[rev-vdW-DF2] TiZr3Hf4S16 (#164) (remark: doubtful: it includes the strain energy of another functional's geometry): energy of mixing from HfZrS4 and HfTiS4 in the P-3m1 structure = 2.044 meV/atom
[r2SCAN+D3(BJ)] Ti3ZrHf4S16 (#164) (remark: doubtful: the cell and its end members may not have kept one structure): energy of mixing from HfZrS4 and HfTiS4 in the P-3m1 structure = 2.007 meV/atom